Calculated properties

1. rorisite (CaFCl), -2.4% equibiaxial strain in (001): TPSS calculated VBM–CBM gap 5.93 eV
2. Sr4PbSe5 (I4/mmm): TASK calculated VBM–CBM gap 2.35 eV
3. AlB2 (P6/mmm), +2% uniaxial strain along [1-100], other dimensions held: HSE06 calculated VBM–CBM gap 0.00 eV
4. Yb3Ag2HgGe3 (Imm2): HSE12s calculated VBM–CBM gap 0.00 eV
5. Zn2SiSe4 (Fd-3m): LDA calculated VBM–CBM gap 0.00 eV
6. Ge3N (Cmmm): optPBE-vdW calculated VBM–CBM gap 0.00 eV
7. LiRuO3 (R-3): vdW-DF (remark: doubtful: the gap is so narrow that the bands may be crossed or inverted) calculated VBM–CBM gap 0.02 eV
8. Sr3PbO4 (Pm-3m): TM calculated VBM–CBM gap 1.47 eV
9. W2S3Se (R3m), -2.4% equibiaxial strain in (0001): DD-r2SCANH+SOC calculated VBM–CBM gap 1.33 eV
10. In2O3 (Cmc21): evGW0@r2SCAN calculated VBM–CBM gap 2.93 eV; vs observed: In2O3 (bixbyite, Ia-3): band gap = 2.9 eV (direct)
11. LaCuOTe (P4/nmm): r2SCAN calculated VBM–CBM gap 1.49 eV; vs observed: band gap = 2.31 eV (P4/nmm, 298 K, bulk)
12. Rb2KHoF6 (I4/m): CAM-B3LYP calculated VBM–CBM gap 10.29 eV
13. Na2SrMnP2O8 (P-3m1), with the lattice vectors of Na2BaMnP2O8: revTPSS calculated VBM–CBM gap 2.74 eV
14. α-AgSbS2 (C2/c), started as C2/c: PBE0 calculated VBM–CBM gap 2.82 eV; vs observed: band gap = 1.7 eV (miargyrite)
15. InScAl2N4 (P3m1), with the lattice vectors of InGaAl2N4: AK13 calculated VBM–CBM gap 2.45 eV
16. AgCa2GaTe4 (I-42m): HSE06 calculated VBM–CBM gap 2.09 eV